DFT results

With B3LYP-D4/C-PCM with 12 explicit outer waters, we obtain for aqueous [WO3(C2H4NO2)2]²⁻ (octahedral, singlet, ligand bound by 2 amine N and 1 carboxyl O; ligand, in any protonation state: glycinate) a mean W–O_carboxyl distance of 2.153 angstrom, a mean length of the W–N bonds to the ligand's amine donors of 2.343 angstrom, an average W–O(oxo) bond length of 1.778 angstrom, a number of H-bonds donated by the solute to the outer waters of 2 and a number of solute–outer water hydrogen bonds with the solute as acceptor of 9.